Computed values

Within r2SCAN+U, MgNiW2O8 (space group P1) is found to have a m$_{h}$* at 5° from [01$\bar{1}$] of 1.5 m_0, a m$_{h}$* at 18° from [101] of 6.0 m_0 and a m$_{h}$* at 15° from [1$\bar{1}$$\bar{1}$] of 10 m_0. MgS (space group R3m) was studied in DFT (r2SCAN), where its hole effective mass in the ab plane equals 3.3 m_0 and its m*$_{h}$,∥c equals 0.80 m_0. Within DFT (r2SCAN), Na$_{2}$O$_{10}$Sm$_{2}$Ti$_{3}$ (space group I4/mmm, no. 139) is found to have a hole effective mass in the ab plane of 2.0 m_0 and a m*$_{h}$,∥c of 36 m_0. F$_{6}$FeKPd (space group P312, no. 149) was studied in r2SCAN+U, where its hole effective mass in the ab plane equals 12 m_0. Within r2SCAN+U, F$_{6}$Mn$_{4}$O (space group P6$_{3}$mc, no. 186) is found to have a hole effective mass in the ab plane of 10 m_0 and a m*$_{h}$,∥c of 5.6 m_0. KN$_{2}$Pa (space group R$\bar{3}$m, no. 166) was studied in DFT (r2SCAN), where its hole effective mass in the ab plane equals 0.85 m_0 and its m*$_{h}$,∥c equals 3.5 m_0. Within r2SCAN+U+rVV10, PaVI6 (space group P-31m) is found to have a m*$_{h}$,∥c of 7.3 m_0. Cs$_{2}$H$_{5}$K$_{3}$ (space group C2/m, no. 12) was studied in r2SCAN+rVV10, where its hole effective mass at 10° from the c* axis equals 1.0 m_0, its hole effective mass at 10° from the a axis equals 2.2 m_0 and its hole effective mass along b equals 4.2 m_0. Within r2SCAN+rVV10, C$_{24}$H$_{22}$Cl$_{2}$N$_{4}$O$_{6}$ (space group P$\bar{1}$, no. 2) is found to have a m*$_{h}$,a of 3.1 m_0. C$_{17}$H$_{38}$N$_{4}$O$_{3}$ (space group P1, no. 1) was studied in r2SCAN+rVV10, where its m$_{h}$* at 12° from [011] equals 6.8 m_0 and its hole effective mass m$_{h}$* at 12° from the (100) normal equals 17 m_0. Ba$_{2}$BiLi$_{2}$P (space group P$\bar{6}$m2, no. 187) was studied in r2SCAN+rVV10, where its hole effective mass in the ab plane equals 0.33 m_0 and its m*$_{h}$,∥c equals 0.92 m_0. Within DFT (r2SCAN), CdOSSr (space group P6$_{3}$mc, no. 186) is found to have a hole effective mass in the ab plane of 1.0 m_0 and a m*$_{h}$,∥c of 2.2 m_0. Br$_{8}$GeMn$_{3}$ (space group R$\bar{3}$m, no. 166) was studied in r2SCAN+U+rVV10, where its hole effective mass in the ab plane equals 1.9 m_0 and its m*$_{h}$,∥c equals 7.2 m_0. TlFeVS3 (space group P21/m) was studied in DFT (r2SCAN), where its hole effective mass along b equals 1.1 m_0 and its hole effective mass at 3° from the a axis equals 6.0 m_0. Within DFT (r2SCAN), BiO$_{3}$Rb (space group R$\bar{3}$, no. 148) is found to have a hole effective mass in the ab plane of 7.7 m_0 and a m*$_{h}$,∥c of 12 m_0. SbTe$_{2}$Tl (space group R$\bar{3}$m, no. 166) was studied in r2SCAN+rVV10, where its hole effective mass in the ab plane equals 0.11 m_0 and its m*$_{h}$,∥c equals 0.15 m_0. CdCuNp$_{2}$O$_{8}$ (space group Cmmm, no. 65) was studied in DFT (r2SCAN), where its hole effective mass along b equals 18 m_0. CoF$_{4}$Sr (space group Ama2, no. 40) was studied in r2SCAN+U, where its m*$_{h}$,a equals 13 m_0. Within r2SCAN+U, CoF$_{4}$Zn (space group C2/c, no. 15) is found to have a hole effective mass at 11° from the c axis of 14 m_0, a hole effective mass along b of 15 m_0 and a hole effective mass m$_{h}$* at 11° from the (100) normal of 21 m_0. Within r2SCAN+rVV10, orthorhombic Au1 Fr1 Te3 U1 (space group Cmcm) is found to have a m*$_{h}$,∥c of 2.8 m_0 and a m*$_{h}$,a of 4.1 m_0. O$_{9}$Ta$_{2}$Th$_{2}$ (space group C222$_{1}$, no. 20) was studied in DFT (r2SCAN), where its hole effective mass along b equals 1.7 m_0, its m*$_{h}$,∥c equals 4.5 m_0 and its m*$_{h}$,a equals 8.1 m_0. Within r2SCAN+rVV10, Br$_{6}$CdCs$_{2}$Cu$_{2}$ (space group C2/m, no. 12) is found to have a hole effective mass along b of 0.97 m_0, a m$_{h}$* at 2° from [10$\bar{1}$] of 3.3 m_0 and a hole effective mass at 22° from the c* axis of 14 m_0. Si (space group C2/m, no. 12) was studied in DFT (r2SCAN), where its hole effective mass along b equals 0.14 m_0, its hole effective mass at 3° from the a axis equals 0.43 m_0 and its hole effective mass at 3° from the c* axis equals 2.7 m_0. Experiment gives Si (Fd-3m) a hole mass of 0.56 m_e (single value). Within r2SCAN+U, MoO$_{8}$RbV$_{2}$ (space group P$\bar{1}$, no. 2) is found to have a hole effective mass at 8° from the b axis of 1.7 m_0 and a hole effective mass m$_{h}$* at 8° from the (100) normal of 11 m_0.